Computed values

| Formula | Space group | Case | Functional | Remark | Result |
|---|---|---|---|---|---|
| amorphous Al2O3 surface bearing 7.2 OH groups per nm² | - | bis(ethylbenzene)molybdenum adsorbed on a full inhibitor layer of bis(dimethylamino)dimethylsilane (bound by SiMe2(NMe2)2 + H* → SiC4H12N* + C2H7N; 1.8 per nm²), less one molecule per cell,, surface cell area 1.11 nm² | transition-state theory on HSE06-D3(BJ)//r2SCAN+rVV10 | not checked against measurements; crowded by its periodic images; one patch of a glass that a learned potential made; the slab has a lower form; with estimated vibrations | Arrhenius activation energy of molecular desorption at 250 °C 1.32 eV; log10 of the rate coefficient for molecular desorption in s⁻¹ at 150 °C 2.7; log10 of the rate coefficient for molecular desorption in s⁻¹ at 250 °C 5.8; log10 of the rate coefficient for molecular desorption in s⁻¹ at 350 °C 7.8 |
| hexagonal Ru | P6_3/mmc | slip by 1/3[-12-10] on the (10-10) plane, normal strain of +3% across the plane (positive = tensile), σ⊥ held at the resulting value and its work included | LDA on r2SCAN geometries | not checked against measurements | unstable stacking-fault energy, also relaxed sideways 963 mJ/m² |
| polar orthorhombic Hf0.5Zr0.5O2 (space group 29) with cation-site Y at 18.8% and compensating O vacancies on 4.69% of the O sublattice | - | zero stress, single Hf13Zr13Y6O61 SQS, homogeneous polarization switching via the tetragonal phase | r2SCAN+rVV10 | not checked against measurements; the polar phase is strongly distorted; a more distorted form of the stress-free polar phase is lower; the tetragonal structure is distorted; the reversed state isn't stable | activation energy to reach the tetragonal phase 4.5 meV per formula unit |
| the aqueous cleavage of the Si-Si bond of SiH2(OH)-SiH2F (a cluster model of silicon) by OH⁻ | - | 3 further explicit waters, etchant at 1 mol/L, associative path | DLPNO-CCSD(T)/CBS//B3LYP-D4 plus ωB97M-V/SMD solvation | this method missed its lab check | G(product complex) − G(separated reactants) at 25 °C -103.2 kJ mol⁻¹ |
| orthorhombic HfO2 | Pca2_1 | oxygen–hafnium divacancy (V_O–V_Hf), lowest-energy configuration for each charge state | DD-r2SCAN | the supercell may bias an open shell's anisotropy; a doubtful electronic state; not checked against measurements | strain derivative of the defect formation energy, dE_f/dε, for biaxial tension in the (001) plane, q = -3, EF at the VBM -77 meV/%; formation energy change per unit tensile strain under [100] uniaxial stress, q = -3, EF at the valence band maximum 31 meV/% |
| adsorbed SF6 on TMS-capped α-cristobalite SiO2(101), 2.4 O-TMS/nm² and 2.4 OH/nm² | - | molecularly adsorbed at 0.61 per nm² | HSE06-D3//r2SCAN+rVV10 | not checked against measurements; one of several forms of this termination | adsorption energy (negative if bound) -0.20 eV |
| (0001)-oriented β-Si3N4 with 6.0 NH2 and 6.0 NH surface species per nm² | - | band of the Si-N stretch of NH2 bonded to Si (mixed with the motion of the slab's own bonds; 3 modes per cell) at the reacting site before the step N-H* + Hf(NEtMe)4 → N-Hf(NEtMe)3* + HNEtMe, 1.5 nm² surface cell | PBEsol | not checked against measurements; rough, from few k-points | infrared intensity per cell, sum of the two in-plane polarizations 150 km/mol |
| a-Si2N2O with NH2, OH and NH surface densities of 1.7, 3.4 and 3.4 nm⁻² | - | reaction O-H* + HfCl4 → O-HfCl3* + HCl at a full inhibitor layer of (dimethylamino)trimethylsilane (bound by SiMe3(NMe2) + H* → SiC3H9* + C2H7N; 2.5 per nm²), less one molecule per cell,, surface cell area 1.18 nm², p = 10 Pa | transition-state theory on rev-vdW-DF2//r2SCAN+rVV10 | not checked against measurements; its edge-sharing tetrahedra may be unusually reactive; no saddle was found; one patch of a glass that a learned potential made; the products lie above the transition state; the slab has a lower form; with estimated vibrations | log10 of the reactive sticking probability at 250 °C -3.1 |
| a-SiN:H with 20 at.% H (Si44N62H26 model) | - | one NH3 molecule, at the bottleneck of one simulation cell, in a ring of 9 Si and 9 N, centered 1.7 Å from the nearest atom of the unperturbed glass, shortest contact N–H 1.66 Å | r2SCAN+rVV10 | the glass is a bond-switching model; for the intact gas, which may also react with the glass | hop length d over the migration barrier 4.8 angstrom; maximum displacement of any glass atom between the initial and final states of the hop 0.4 angstrom; Em of that single hop from its higher-energy site (coarser settings) 0.50 eV; single-hop migration barrier from the deeper site (coarser settings) 1.72 eV |
| amorphous Ga-Zn oxide (Ga:Zn = 5:1) | - | O atom (bonded to 3 Ga; 2.76 Å from the defect) at an O vacancy (charge 0; the missing O was bonded to 3 Ga; nearest metals Ga at 1.5 Å, Ga at 1.6 Å, Ga at 2.2 Å, Ga at 3.4 Å and Ga at 3.7 Å) | r2SCAN | such values missed their lab check; a learned potential made the glass | ¹⁷O C_Q 5.74 MHz; η (EFG) 0.21 |
| H-covered Si(001)-2×1 | - | neutral N atom on Si's site, 2.36 nm² cell | RPBE//r2SCAN+rVV10 | r2SCAN+rVV10 missed its lab check | segregation energy from the ninth atomic layer to the top atomic layer, with that site's H gone to the gas as ½ H2 (negative if favourable) -1.48 eV |
| amorphous In-Ga-Zn-O (In:Ga:Zn = 1:1:2) | - | O atom (bonded to 2 Ga and 1 Zn at 1.82 to 1.92 Å), non-defective cell, melt-quench realization 2 | r2SCAN with semicore states | such values missed their lab check; a learned potential made the glass | ¹⁷O C_Q 5.39 MHz |
| the aqueous cleavage of the Si-Si bond of SiH3-SiH3 (a cluster model of silicon) by H2F3⁻ | - | 3 further explicit waters, etchant at 1 mol/L, an alternative to the lowest path found, associative path | ωB97M-V/C-PCM//B3LYP-D4 | this method missed its lab check | largest free energy barrier at 25 °C measured from the reactants or any preceding minimum 108.8 kJ mol⁻¹ |
| ZrO2 | P42/nmc | Ni on Zr's site, in the growth that favours it most, with chemical potentials relative to the elements of -1.31 eV for Ni and -8.96 eV for Zr | r2SCAN with HSE06 band edges | not checked against measurements | formation energy E_f of the defect with charge -1 for a Fermi level at the top of the valence band 4.41 eV; formation energy E_f of the defect with charge -2 for a Fermi level at the top of the valence band 6.73 eV; formation energy E_f of the defect with charge -3 for a Fermi level at the top of the valence band 11.56 eV; formation energy E_f of the defect with charge -4 for a Fermi level at the top of the valence band 16.75 eV; defect formation energy E^f for a mid-gap Fermi level 1.02 eV |
| CH4 on bare, buckled-dimer Si0.5Ge0.5(100) with p(2×2) periodicity | - | molecularly adsorbed at 0.82 per nm² | rev-vdW-DF2//r2SCAN+rVV10 | the same calculation in r2SCAN+rVV10 missed its lab check; one random arrangement of the alloy | adsorption energy (negative if bound) -0.17 eV |
| amorphous In-Ga-Zn-O (In:Ga:Zn = 4:2:3) | - | Zn atom (bonded to 4 O; 2.73 Å from the defect) at an O vacancy holding two H (charge 0; as two H on metals; the missing O was bonded to 3 In; nearest metals In at 1.9 Å, In at 2.2 Å, In at 2.3 Å, Zn at 2.9 Å and Zn at 3.2 Å) | HSE06 on r2SCAN geometries | such values missed their lab check; a learned potential made the glass | ⁶⁷Zn quadrupolar coupling constant C_Q -15.8 MHz |